| Crystal | Symmetry | Method | Result |
|---|---|---|---|
| ZrCrAl6 | P4/mmm | r2SCAN | unscreened intraband plasma energy 4.19 eV; lowest unscreened intraband plasma energy over electric-field directions 3.50 eV; ħω of the lowest plasmon 16.64 eV; total solar absorptance of an opaque surface 45 %; daylight transmission at 10 nm thickness 18 %; width of the energy range where the principal components of Re ε differ in sign 0.00 eV |
| CsCl-type LiTl | - | r2SCAN | unscreened intraband plasma energy 8.92 eV; ħω of the lowest plasmon 10.34 eV; LSPR quality factor −ε′/ε″ (λ = 633 nm) 6.0; total solar absorptance of an opaque surface 8 %; daylight transmission at 10 nm thickness 37 %; average interband contribution to Im(ε) in the 800–2500 nm range 32 |
| yttrium copper silicide (YCuSi2) | P2_1/m, no. 11 | r2SCAN | unscreened intraband plasma energy 3.06 eV; lowest unscreened intraband plasma energy over electric-field directions 2.30 eV; ħω of the lowest plasmon 16.31 eV; total solar absorptance of an opaque surface 41 %; daylight transmission at 10 nm thickness 20 %; width of the energy range where the principal components of Re ε differ in sign 0.00 eV |
| LaTh3N4 | Cmmm | r2SCAN | unscreened intraband plasma energy 4.84 eV; lowest unscreened intraband plasma energy over electric-field directions 4.68 eV; ħω of the lowest plasmon 2.25 eV; width of the transparency window above the plasmon 0.00 eV; LSPR quality factor −ε′/ε″ (λ = 633 nm) 1.5; total solar absorptance of an opaque surface 37 % |
| Mg-Zr-Ag compound Mg2Zr3Ag2 | Cmmm, no. 65 | r2SCAN | unscreened intraband plasma energy 3.72 eV; lowest unscreened intraband plasma energy over electric-field directions 2.61 eV; ħω of the lowest plasmon 12.12 eV; LSPR quality factor −ε′/ε″ (λ = 633 nm) 0.64; total solar absorptance of an opaque surface 31 %; daylight transmission at 10 nm thickness 21 % |
| Ir-Hf-Ga compound Ir2HfGa | I4/mmm, no. 139 | r2SCAN | unscreened intraband plasma energy 5.61 eV; lowest unscreened intraband plasma energy over electric-field directions 2.39 eV; ħω of the lowest plasmon 15.61 eV; total solar absorptance of an opaque surface 44 %; daylight transmission at 10 nm thickness 26 %; width of the energy range where the principal components of Re ε differ in sign 1.45 eV |
| manganese nickel copper nitride (Mn2NiCuN) | P4/mmm, no. 123 | r2SCAN | unscreened intraband plasma energy 3.32 eV; lowest unscreened intraband plasma energy over electric-field directions 1.41 eV; ħω of the lowest plasmon 12.01 eV; total solar absorptance of an opaque surface 50 %; daylight transmission at 10 nm thickness 25 %; width of the energy range where the principal components of Re ε differ in sign 0.18 eV |
| zirconium gallium nitride (Zr2GaN) | R3m, no. 160 | r2SCAN | unscreened intraband plasma energy 3.96 eV; lowest unscreened intraband plasma energy over electric-field directions 2.97 eV; ħω of the lowest plasmon 15.39 eV; total solar absorptance of an opaque surface 46 %; daylight transmission at 10 nm thickness 23 %; width of the energy range where the principal components of Re ε differ in sign 0.00 eV |
| Ag-Ga-Sn compound Ag3Ga3Sn | P6_3/mmc, no. 194 | r2SCAN | unscreened intraband plasma energy 6.18 eV; lowest unscreened intraband plasma energy over electric-field directions 5.71 eV; ħω of the lowest plasmon 10.82 eV; LSPR quality factor −ε′/ε″ (λ = 633 nm) 1.3; total solar absorptance of an opaque surface 20 %; daylight transmission at 10 nm thickness 18 % |
| Nb-V-Mo compound NbV2Mo | Pmma, no. 51 | r2SCAN | unscreened intraband plasma energy 5.80 eV; lowest unscreened intraband plasma energy over electric-field directions 4.16 eV; ħω of the lowest plasmon 10.95 eV; LSPR quality factor −ε′/ε″ (λ = 633 nm) 0.18; total solar absorptance of an opaque surface 33 %; daylight transmission at 10 nm thickness 16 % |
| Y-Ag-Bi compound YAgBi2 | P4/nmm, no. 129 | r2SCAN+rVV10 | unscreened intraband plasma energy 4.70 eV; lowest unscreened intraband plasma energy over electric-field directions 2.85 eV; ħω of the lowest plasmon 13.23 eV; total solar absorptance of an opaque surface 41 %; daylight transmission at 10 nm thickness 22 %; width of the energy range where the principal components of Re ε differ in sign 0.00 eV |
| LaPdTl | P-62m | r2SCAN | unscreened intraband plasma energy 3.24 eV; lowest unscreened intraband plasma energy over electric-field directions 2.79 eV; ħω of the lowest plasmon 10.60 eV; LSPR quality factor −ε′/ε″ (λ = 633 nm) 0.18; total solar absorptance of an opaque surface 44 %; daylight transmission at 10 nm thickness 29 % |
| Sc2BiTe | Pbcm | r2SCAN+rVV10 | unscreened intraband plasma energy 3.00 eV; lowest unscreened intraband plasma energy over electric-field directions 2.61 eV; ħω of the lowest plasmon 16.24 eV; total solar absorptance of an opaque surface 61 %; daylight transmission at 10 nm thickness 36 %; width of the energy range where the principal components of Re ε differ in sign 0.00 eV |
| calcium zirconium niobium nitride (Ca4ZrNb3N8) | R-3m, no. 166 | r2SCAN | unscreened intraband plasma energy 4.27 eV; lowest unscreened intraband plasma energy over electric-field directions 3.41 eV; ħω of the lowest plasmon 1.62 eV; width of the transparency window above the plasmon 0.00 eV; total solar absorptance of an opaque surface 57 %; daylight transmission at 10 nm thickness 67 % |
| Li-Mg-Tl compound LiMgTl | P6_3/mmc, no. 194 | r2SCAN | unscreened intraband plasma energy 6.59 eV; lowest unscreened intraband plasma energy over electric-field directions 6.47 eV; ħω of the lowest plasmon 10.61 eV; LSPR quality factor −ε′/ε″ (λ = 633 nm) 1.3; total solar absorptance of an opaque surface 22 %; daylight transmission at 10 nm thickness 27 % |
| PtAsSe4 | C2/m, no. 12 | r2SCAN+rVV10 | unscreened intraband plasma energy 2.47 eV; lowest unscreened intraband plasma energy over electric-field directions 1.54 eV; ħω of the lowest plasmon 20.65 eV; interband transition threshold 0.44 eV; total solar absorptance of an opaque surface 56 %; daylight transmission at 10 nm thickness 28 % |
| lanthanum rhodium iridium phosphide (LaRhIrP2) | P4/nmm, no. 129 | r2SCAN | unscreened intraband plasma energy 3.28 eV; lowest unscreened intraband plasma energy over electric-field directions 2.29 eV; ħω of the lowest plasmon 17.94 eV; total solar absorptance of an opaque surface 50 %; daylight transmission at 10 nm thickness 33 %; width of the energy range where the principal components of Re ε differ in sign 0.00 eV |
| PdSn4As2 | C2/m | r2SCAN+rVV10 | unscreened intraband plasma energy 4.51 eV; lowest unscreened intraband plasma energy over electric-field directions 1.83 eV; ħω of the lowest plasmon 15.05 eV; total solar absorptance of an opaque surface 43 %; daylight transmission at 10 nm thickness 21 %; width of the energy range where the principal components of Re ε differ in sign 0.82 eV |
| PdPt2Au | R-3m | r2SCAN | unscreened intraband plasma energy 6.56 eV; lowest unscreened intraband plasma energy over electric-field directions 5.48 eV; LSPR quality factor −ε′/ε″ (λ = 633 nm) 0.85; total solar absorptance of an opaque surface 25 %; daylight transmission at 10 nm thickness 22 %; width of the energy range where the principal components of Re ε differ in sign 0.00 eV |
| Sr-Au-Al compound Sr3Au8Al3 | C2/m, no. 12 | r2SCAN | unscreened intraband plasma energy 3.94 eV; lowest unscreened intraband plasma energy over electric-field directions 3.20 eV; ħω of the lowest plasmon 11.47 eV; LSPR quality factor −ε′/ε″ (λ = 633 nm) 0.73; total solar absorptance of an opaque surface 33 %; daylight transmission at 10 nm thickness 33 % |
| Mg-In compound Mg3In | Pmmm, no. 47 | r2SCAN | unscreened intraband plasma energy 7.79 eV; lowest unscreened intraband plasma energy over electric-field directions 7.32 eV; ħω of the lowest plasmon 11.27 eV; LSPR quality factor −ε′/ε″ (λ = 633 nm) 1.8; total solar absorptance of an opaque surface 14 %; daylight transmission at 10 nm thickness 17 % |
| Hf-Rh-Au compound HfRhAu2 | Cmcm, no. 63 | r2SCAN | unscreened intraband plasma energy 3.61 eV; lowest unscreened intraband plasma energy over electric-field directions 3.21 eV; ħω of the lowest plasmon 11.91 eV; total solar absorptance of an opaque surface 45 %; daylight transmission at 10 nm thickness 15 %; width of the energy range where the principal components of Re ε differ in sign 0.00 eV |
| tungsten ruthenium boride (WRuB) | Pnma, no. 62 | r2SCAN | unscreened intraband plasma energy 4.06 eV; lowest unscreened intraband plasma energy over electric-field directions 2.44 eV; total solar absorptance of an opaque surface 42 %; daylight transmission at 10 nm thickness 16 %; width of the energy range where the principal components of Re ε differ in sign 0.00 eV; average interband contribution to Im(ε) in the 800–2500 nm range 38 |
| CrNiAs | P-62m | r2SCAN | unscreened intraband plasma energy 2.18 eV; ħω of the lowest plasmon 20.83 eV; total solar absorptance of an opaque surface 50 %; daylight transmission at 10 nm thickness 28 %; width of the energy range where the principal components of Re ε differ in sign 0.00 eV; average interband contribution to Im(ε) in the 800–2500 nm range 27 |